Calculated properties

- ZrNi4Al in F-43m: r2SCAN position of the reflectivity dip 530 nm, reflectivity at the dip 50 %
- Mg3Ir2Si in Fd-3m: r2SCAN position of the reflectivity dip 500 nm, reflectivity at the dip 45 %
- BaAuSn2Ge in I4mm: r2SCAN position of the reflectivity dip 690 nm, reflectivity at the dip 56 %
- HfNiCuIn in F-43m: r2SCAN position of the reflectivity dip 530 nm, reflectivity at the dip 37 %
- Sc6SbS4 in No. 63: r2SCAN position of the reflectivity dip 410 nm, reflectivity at the dip 20 %
- In15Bi4Sb in No. 123: r2SCAN+rVV10 position of the reflectivity dip 480 nm, reflectivity at the dip 78 %
- CaZr2Rh3 in No. 123: r2SCAN position of the reflectivity dip 480 nm, reflectivity at the dip 37 %
- Y2AgAu in No. 123: r2SCAN position of the reflectivity dip 430 nm, reflectivity at the dip 26 %
- BaPtSn2 in No. 166: r2SCAN position of the reflectivity dip 520 nm, reflectivity at the dip 36 %
- HfPd7As2 in No. 139: r2SCAN position of the reflectivity dip 530 nm, reflectivity at the dip 53 %
- discandium carbide in No. 227: r2SCAN position of the reflectivity dip 440 nm, reflectivity at the dip 22 %
- La2PbSb in No. 63: r2SCAN+rVV10 position of the reflectivity dip 530 nm, reflectivity at the dip 40 %
- PtInTe4 in C2/m: r2SCAN+rVV10 position of the reflectivity dip 470 nm, reflectivity at the dip 54 %
- Ca3Co2Ge7 in Cmmm: r2SCAN position of the reflectivity dip 520 nm, reflectivity at the dip 47 %
- Sc5TeSe5 in No. 12: r2SCAN position of the reflectivity dip 650 nm, reflectivity at the dip 11 %
- CrMnIrSi in No. 216: r2SCAN position of the reflectivity dip 690 nm, reflectivity at the dip 45 %
- Zr5Ru6Al in Immm: r2SCAN position of the reflectivity dip 500 nm, reflectivity at the dip 48 %
- Sc4BiAsSe2 in No. 10: r2SCAN position of the reflectivity dip 550 nm, reflectivity at the dip 34 %
- CaZn3Ga2 in C2/m: r2SCAN position of the reflectivity dip 540 nm, reflectivity at the dip 59 %
- LaGaN in No. 63: r2SCAN position of the reflectivity dip 510 nm, reflectivity at the dip 26 %
- L12 ScIr3 in Pm-3m: r2SCAN position of the reflectivity dip 430 nm, reflectivity at the dip 44 %
- Sr3RhGe3 in No. 63: r2SCAN position of the reflectivity dip 410 nm, reflectivity at the dip 38 %
- Cu2HgGeTeSe3 in No. 8: r2SCAN+rVV10 position of the reflectivity dip 570 nm, reflectivity at the dip 30 %
- Ti2CBi in No. 166: r2SCAN position of the reflectivity dip 480 nm, reflectivity at the dip 45 %